First-principles data

free-standing porous graphene (ten atoms of two edge-sharing hexagons removed, all 8 rim atoms singly H-terminated) with one HF molecule on it, activated complex for permeation by r2SCAN+rVV10 -> F-H bond length in the molecule 0.935 Å, pore dilation (average lateral displacement of the closest sheet atoms away from the guest species) 0.05 Å, maximum displacement d_max of any atom in the sheet 0.72 Å, deformation energy E_def of the sheet 0.05 eV, net spin magnetic moment μs 0.00 Bohr magnetons